Calculated properties

## ordered PtS0.5Se1.5 (space group Pm), Pm order with 33% unlike pairs
rVV10 results
remark: doubtful: it includes the strain energy of another functional's geometry
energy relative to the P2/m ordering: 2.209 meV per atom